DFT results

Compound; Case; Method; Remark; Energy of the overall reaction per atom removed [eV]
NiCl2(10-14) with an extra NiCl2 formula unit; reaction Ni* + 2 Cl* + HBr(g) → NiClBr(g) + HCl(g) at the added Ni atom (originally bonded to 4 Cl), 1.44 nm² slab cell; RPBE//r2SCAN+rVV10; "r2SCAN+rVV10 missed its lab check on which materials etch; its electronic state is in doubt"; 0.05